Simulation summary

Task: estimate the HSE06 on r2SCAN geometries result for an In atom (bonded to 6 O; 3.60 Å from the defect) at an O vacancy (charge +2; the missing O was bonded to 4 In; nearest metals In at 2.3 Å, In at 2.5 Å, In at 2.5 Å, In at 3.1 Å and In at 3.6 Å) in amorphous In-Ga-Zn oxide (In:Ga:Zn = 10:1:1) (remark: such values missed their lab check, which had only other elements; a learned potential made the glass).
Answer: ¹¹⁵In quadrupole coupling C_Q (eQV_zz/h) -201 MHz

Q: What does harmonic transition-state theory on RPBE//rev-vdW-DF2 give for the PtF6* + Zn* → PtF5* + ZnF* step on the (111) surface of Pt (remark: a lower minimum than the products' lies just after the saddle; no saddle was found on the path)?
A: The base-10 logarithm of the per-site reverse rate constant in s⁻¹ at 300 °C and unit coverages is -0.6.